| compound | system | method | remark | principal ²⁷Al hyperfine value (smallest in size) [MHz] | principal ²⁷Al hyperfine value (middle in size) [MHz] | principal ²⁷Al hyperfine value (largest in size) [MHz] |
|---|---|---|---|---|---|---|
| corundum (Al$_{2}$O$_{3}$) | complex formed by a vacant Al site and C replacing Al (Va$_{Al}$–C$_{Al}$), charge +1, spin 3/2, about C1 symmetry, nucleus: Al with 6 O at 1.83 to 1.98 Å, 1.87 Å from the atom with the most spin | HSE06 | a state with opposed spins is lower; the ground state is unsure; the isotropic part lacks core polarization | -8.11 | -9.01 | -9.46 |